We ran GGA-PBEsol on Ag2Pd3Zn (P4/mmm) and found that its lowest optical phonon frequency at Γ (imaginary shown as negative) is 79.23 cm^-1.
We ran GGA-PBEsol on BaMgOPo (P63mc) (remark: without LO-TO splitting) and found that its highest-frequency Γ mode without LO–TO splitting is 615 cm^-1.
We ran DD-PBE0 on BaSrNCl (R3m) and found that its computed E_gap is 2.9 eV.
When Rb2MoCl4Br2 (I4/mmm) (on the lattice of Cs2MoCl4Br2) is calculated with r²SCAN+SOC, the net magnetization is 0.2 Bohr magnetons per atom.
When D022 NbAl3 (I4/mmm) (-2.4% biaxial strain in the (110) plane, other dimensions held) is calculated with HSE06, the DOS within ~0.2 eV of EF is 0.111 states/eV per atom, the strain energy per atom is 22.01 meV per atom and the average in-plane normal stress (+ tensile, − compressive) is -9.902 GPa.
We ran GGA-PBEsol on RuRhPt2Al4 (P4mm) and found that its elastic stiffness c33 is 373.0 GPa, its elastic stiffness c44 is 100.8 GPa and its isotropic Poisson ratio (VRH) is 0.335.
When GeSi3 (R3m) is calculated with BLYP, the computed Eg (direct) is 0.959 eV.
When Zn5S2SeTe2 (R3m) (uniaxial strain ∥ [1-100]: +1.5%) is calculated with HSE06, the a-axis lattice constant is 4.124 Å, the c-axis length is 49.91 Å, the volumetric mass density is 4.963 g cm⁻³, the mean nearest-neighbour distance is 2.456 Å, the shortest Te–neighbor distance in the first coordination shell is 2.585 Å and the maximum first-shell Te–neighbour separation r_max is 2.659 Å.
We ran GGA-PBEsol on BaCaSi4 (P-3m1) and found that its DOS within ~0.2 eV of EF is 0.288 states/eV per atom, its Hill-averaged shear modulus GH is 38.36 GPa, its E_Hill is 95.02 GPa, its elastic stiffness c11 is 136.8 GPa, its elastic stiffness c12 is 50.49 GPa and its elastic stiffness c13 is 34.22 GPa.
We ran r²SCAN on Heusler FeCo2Ga (under biaxial strain of +1.6% in the (001) plane) (remark: without LO-TO splitting) and found that its highest-frequency Γ mode without LO–TO splitting is 261 cm^-1.
We ran GGA-PBEsol on ScZn2Ga (P4/mmm) and found that its (ρλ)_avg over directions is 8.901 10⁻¹⁶ Ω m², its basal-plane ρλ is 9.181 10⁻¹⁶ Ω m², its ρ0λ along c is 8.390 10⁻¹⁶ Ω m², its isotropic Poisson ratio (VRH) is 0.261, its aggregate compressional wave velocity VP is 4.968 km s⁻¹ and its transverse sound velocity vt of the polycrystalline aggregate is 2.828 km s⁻¹.
When SrRhSn (P4/nmm) (uniaxial strain ∥ [110]: +1%) is calculated with MACE-MPA-0 (machine-learned potential), the strain energy per atom is 0.404 meV per atom and the tension-positive uniaxial stress is 0.467 GPa.
When Hg6Se2Te3S (C2) is calculated with SevenNet-l3i5 (machine-learned potential) (remark: doubtful: it relaxed to a cell whose proportions differ from the given one's by over 8%), the volume per atom is 32 A^3/atom.
When Mg4ZnS3Se2 (Cm) is calculated with r²SCAN+D4, the mixing enthalpy with respect to Cm Zn5S3Se2 and Cm Mg5S3Se2 is 11.95 meV per atom.
When Ir2AuZn4 (Cmmm) is calculated with r²SCAN, the room-temperature resistivity is 7 μΩ cm.
When Heusler GdPd2In (under biaxial strain of +1% in the (001) plane) is calculated with GGA-PBEsol (remark: without LO-TO splitting), the highest-frequency Γ mode without LO–TO splitting is 143 cm^-1.
We ran HSE06 on NbSiC2 (R3m) (remark: doubtful: it includes the strain energy of another functional's geometry) and found that its formation enthalpy is 0.1 eV per atom.
When Ca2In2O5 (I-42m) is calculated with LDA (remark: doubtful: it includes the strain energy of another functional's geometry), the formation enthalpy is -2.4 eV per atom.
When HfRuCoZn (F-43m) is calculated with MACE-MPA-0 (machine-learned potential), the aggregate compressional wave velocity VP is 4.861 km s⁻¹, the transverse sound velocity vt of the polycrystalline aggregate is 2.456 km s⁻¹ and the Debye temperature from elastic constants is 335.3 K.
We ran r²SCAN on InAl4As4Sb (R3m) (in the unit cell of InAl4P4Sb) and found that its computed Eg (direct) is 1.438 eV.
We ran r²SCAN on MgHfO3 (C2/m) and found that its Mg-site bond length averaged over the 6 nearest neighbours is 2.207 Å.
We ran LDA on CsZn4P2As (P4/mmm) (in the unit cell of CsCd4P2As) and found that its DOS within ~0.2 eV of EF is 0.192 states/eV per atom.
We ran rev-vdW-DF2 on Sn2S3Se (P3m1) and found that its formation enthalpy is -0.2 eV per atom.
When Ag4AuSn (C2) is calculated with HSE06, the DOS within ~0.2 eV of EF is 0.221 states/eV per atom.
We ran r²SCAN+rVV10 on HfSi2S6 (P-31m) and found that its formation enthalpy is -1.0 eV per atom.
When Hf3Ti3Mo2Ga4 (C2/m) is calculated with r²SCAN+SOC, the formation enthalpy is -0.4 eV per atom.
We ran rVV10 on SeOF2 (P1) and found that its lattice parameter b is 4.417 Å, its c-axis length is 4.853 Å, its volumetric mass density is 3.292 g cm⁻³, its mean nearest-neighbour distance is 1.721 Å, its shortest O–neighbor distance in the first coordination shell is 1.617 Å and its maximum first-shell O–neighbour separation r_max is 1.617 Å.
When MoAgCu2 (Pmm2) is calculated with HSE06, the formation enthalpy is 0.5 eV per atom.
We ran r²SCAN on In4AlSb5 (R3m) and found that its incompressibility is 46 GPa.
We ran GGA-PBEsol on SrCa4CdS6 (C2/m) and found that its formation enthalpy is -1.9 eV per atom.
When IrPdSi (F-43m) is calculated with r²SCAN, the formation enthalpy is -0.6 eV per atom.
We ran rSCAN on ZrPtPdMg (F-43m) and found that its volume per atom is 17 A^3/atom.